SrCaGa4 in F-43m, neutral Sr vacancy, 48-atom cell, from the pure elements by HSE (remark: doubtful: it includes the strain energy of another functional's geometry) → formation energy 1.5 eV
BiIn2Sr in Pmmn by vdW-DF2 → electronic density of states near the Fermi level (within about 0.2 eV) 0.345 states/eV per atom